According to r2SCAN, Ni2Pd6Te (space group Cmmm) has a heat of formation of -0.08 eV atom⁻¹. According to r2SCAN, scheelite-type calcium selenate has a high-frequency dielectric constant ε∞ (r2SCAN) of 3.11.